First-principles data

Mg2InGa2 (P4/mbm), (210) surface, ending in In over Ga | r2SCAN | electron work function: 4.0 eV
beta-SSn, substitutional P on the S site | HSE06 (remark: By its imaginary polar vibration the perfect crystal would distort at 0 K, and these numbers are for the undistorted form) | charge-state transition level (0/1-) referenced to the VBM: 0.00 eV | charge-state transition level (0/1-) under the CBM: 0.57 eV
Cr3MnZr2 (C2/m), (20-1) face, outermost layer a half layer of Cr, subsurface Zr | r2SCAN | local magnetic moment of the topmost Cr atoms: 3.46 Bohr magnetons | local magnetic moment of the topmost Mn atoms: 3.31 Bohr magnetons
ScPtGe (Pnma), (001) surface, ending in Sc over PtGe | r2SCAN | E_surf: 1.8 J/m²
C6H12CaMnO12 (C2/c), (31-1) face, outermost layer H (out of CH4O), subsurface H, HO (out of HO2), a half layer of H2O2, O (out of HO2), CH3O (out of CH4O) and O | r2SCAN+U+rVV10 | tensile surface stress τ averaged over in-plane directions: 0.4 N/m
AlAsGaP (R3m), neutral Al vacancy, Al-rich | r2SCAN | energy of formation with atoms fixed at their unrelaxed positions: 4.87 eV | Δμ_tot: 2.8 Bohr magnetons
RbCdBr3 (Pnma), (100) surface, ending in Br over Rb, from the bulk band edges | HSE06 | electron affinity: 3.3 eV
Ba2NiO6W (Fm-3m), (110) face, outermost layer 2 O, subsurface Ba2NiWO2 | r2SCAN+U | local magnetic moment of the topmost Ni atoms: 1.60 Bohr magnetons
Au2Ca (Imma), (011) face, outermost layer Au, subsurface CaAu | r2SCAN | electron work function: 3.8 eV
Ga2Zr3 (P4/mbm), (110) face, outermost layer a half layer of Zr, subsurface Zr | r2SCAN | tensile surface stress τ averaged over in-plane directions: 1.2 N/m
AgCuZn2 (P4/mmm), (001) face, outermost layer a half layer of Ag, subsurface Zn | r2SCAN | tensile surface stress τ averaged over in-plane directions: 0.6 N/m
bixbyite O3Y2, Ge-vacancy pair (Ge_Y–V_Y) | PBE0 (remark: Ge_Y–v_Y(-4) may not be converged) | charge-state transition level (2-/4-) referenced to the VBM: 4.92 eV
(V0.75Rh0.25)2O3 (C2/c), randomly mixed alloy | r2SCAN+U | average sphere-integrated spin moment magnitude per V atom: 1.46 Bohr magnetons
Ag2O4Se (Fddd), (010) face, outermost layer 2 O, subsurface Ag, from the bulk band edges | r2SCAN | electron affinity: 5.7 eV
GeMgTe2 (R-3m), Te antisite on the Ge site | HSE06 (remark: further charges may be stable) | charge-state transition level (2+/0) referenced to the VBM: 0.11 eV | charge-state transition level (2+/0) under the CBM: 0.52 eV
LaZn4 (Cmcm), (101) face, outermost layer Zn, subsurface LaZn2 | r2SCAN | tensile surface stress τ averaged over in-plane directions: 0.9 N/m